DFT results

Crystal, Case, Method, Remark, Shift of the vacuum level from the unmodified surface (against the potential deep in the slab) [eV]
"initially bare amorphous InGaZnO4, after adsorbing 3.4 HCl per nm²", 1.16 nm² cell, RPBE//r²SCAN+rVV10, "a rebuilt layer, which a real surface needn't reach; one patch of a glass that a learned potential made", -0.23